First-principles data

GGA-PBEsol predicts that NbNi3 in Pmmn, no. 59 ((010) plane strained biaxially by -1.6%) has a lowest optical phonon at the zone centre (negative if imaginary) of 154.0 cm⁻¹.